{"formula": "MgO", "sg": "Fm-3m, No. 225", "case": "complex of a Sc atom occupying a Mg lattice site and a Ti atom occupying a Mg lattice site, charge 0, spin 3/2, about C2v symmetry, nucleus: O with 5 Mg at 2.07 to 2.11 Å and 1 Ti at 2.23 Å, 2.23 Å from the atom with the most spin, mean of 2 alike", "xc": "PBEsol on HSE06 geometries", "¹⁷O Fermi contact term [MHz]": 0.70, "axial component of the ¹⁷O hyperfine tensor, (A∥ − A_iso)/2 [MHz]": 0.71, "CQ(¹⁷O) [MHz]": -0.40, "atomic spin population (Voronoi partitioning) [electrons]": 0.039}